Crystal  Symmetry  Method  Pb s-orbital contribution to the top of the valence band [%]
Ca$_4$Pb$_3$Te$_2$I$_{10}$  P-3m1  r2SCAN+rVV10  19
orthorhombic CsPbBr3  Pnma  r²SCAN  25
CsPbF3  R3c  r²SCAN  36
cubic RbPbBr3  Pm-3m  r2SCAN+rVV10  30